First-principles data

DFT (r2SCAN) predicts that Ca3Co2Sn7 in Cmmm has a bulk modulus of 57 GPa.